Simulation summary

zincblende GeSi, substitutional Co on the Ge site, ordered host, 1×10²⁰ defects per cm³ in charge state -1, excluding free-carrier scattering by r2SCAN + T-matrix and Boltzmann transport (remark: this method missed its lab check on dopants that give free carriers; rough, as its electronic state depends on the k-points; the real, disordered material conducts heat much less well; rough, as its distortion may be an artifact of one k-point) -> average phonon-defect relaxation rate 1/τ at 0.5 THz, mass mismatch only 0.00034 ns⁻¹, average phonon-defect relaxation rate 1/τ at 1 THz, mass mismatch only 0.0058 ns⁻¹, average phonon-defect relaxation rate 1/τ at 1.5 THz, mass mismatch only 0.033 ns⁻¹, average phonon-defect relaxation rate 1/τ at 2 THz, mass mismatch only 0.14 ns⁻¹, average phonon-defect relaxation rate 1/τ at 3 THz, mass mismatch only 1.9 ns⁻¹, average phonon-defect relaxation rate 1/τ at 4 THz, mass mismatch only 4.4 ns⁻¹
amorphous InGaZnO4 of low density (4.75 g/cm³), O atom (bonded to 1 In, 1 Ga and 1 Zn; 2.96 Å from the defect) at an O vacancy holding one H (charge +1; as H on metal; the missing O was bonded to 2 In, 1 Ga and 1 Zn; nearest metals Zn at 2.1 Å, Ga at 2.2 Å, In at 2.6 Å, In at 2.7 Å and Ga at 3.3 Å) by r2SCAN meta-GGA (remark: such values missed their lab check; a learned potential made the glass) -> ¹⁷O C_Q 4.56 MHz, electric field gradient asymmetry parameter 0.83
amorphous In-Ga-Zn-O (In:Ga:Zn = 4:1:1), O atom (bonded to 3 In and 1 Ga; 3.53 Å from the defect) at an O vacancy (charge +2; the missing O was bonded to 3 In and 1 Ga; nearest metals Ga at 1.6 Å, In at 2.1 Å, In at 2.5 Å, In at 2.8 Å and In at 3.3 Å) by r2SCAN meta-GGA (remark: not checked against measurements; a learned potential made the glass; without the cell's charged background, about 0.2 eV higher per unit of positive charge; with the core hole its sign may differ) -> initial-state ΔBE(O 1s) vs. the O mean in the defect-free film 0.17 eV, initial-state oxygen 1s core-electron binding energy minus that of the same atom without the defect -0.04 eV
Ru (P63/mmc), Cl trapped at a vacancy by r2SCAN+rVV10 on rescaled r2SCAN geometries (remark: not checked against measurements; the small cell strains the interstitial, raising its energy) -> base-10 logarithm of the number of vacancies per host atom needed to bind half of the chlorine atoms at 100 °C -84.6, base-10 logarithm of the number of vacancies per host atom needed to bind half of the chlorine atoms at 400 °C -47.3, base-10 logarithm of the number of vacancies per host atom needed to bind half of the chlorine atoms at 800 °C -30.0
pristine m-HfO<sub>2</sub>(-111), ordered monolayer of the carboxylic acid C13H26O2 (R-COOH → RCOO* + H*, R = dodecyl, H* on a surface anion), 4.58 molecules/nm², 2 per cell by r2SCAN+rVV10 on rev-vdW-DF2 geometries (remark: this kind of calculation missed its lab check; such changes were mostly too negative) -> vacuum level shift ΔE<sub>vac</sub> on coating, excluding band bending -1.52 eV
N in place of one Si atom 4.6 Å below the Si-terminated NiSi2(111) surface, N relaxes off the site by rev-vdW-DF2 -> N z-coordinate relative to the top atoms of the clean slab (positive towards vacuum) -3.57 angstrom, deviation of the nitrogen atom from the regular lattice position 1.22 angstrom, shortest d(N–Si) 1.72 angstrom, shortest d(N–Ni) 2.04 angstrom, Bader charge of the nitrogen atom -1.84 e, maximum atomic displacement d<sub>max</sub> in the host 0.88 angstrom
one Li atom on free-standing monolayer 1T-HfSe2 with two Se vacancies, one in each face and as close as they can be, at the transition state for passing through by r2SCAN+rVV10 (remark: the spin state depends on the k-mesh) -> Hirshfeld magnetic moment of Li 0.03 μ_B, total magnetic moment 1 μ_B
gaseous SiCl3(NCO), name: trichloro(isocyanato)silane by ωB97X-D3(BJ) -> Hirshfeld charge q(Si) 0.42 e, Hirshfeld charge per Cl atom -0.09 e, Hirshfeld charge on the isocyanato ligand -0.16 e